crystal; symmetry; method; result
cesium lithium fluoride CsLiF2; C2/c; r2SCAN; "principal component of the electric field gradient at the cesium site 6.99 ×10²¹ V/m²; asymmetry parameter of the electric field gradient at Cs 0.76; magnitude of the Cs quadrupole coupling constant 0.580 MHz; highest Cs NQR frequency 0.117 MHz; principal component of the electric field gradient at the lithium site 0.103 ×10²¹ V/m²; asymmetry parameter of the electric field gradient at Li 0.29"
Sc-Hf-Al compound ScHf2Al2; P4/mbm; r2SCAN; calculated energy gap including spin-orbit interaction 0.00 eV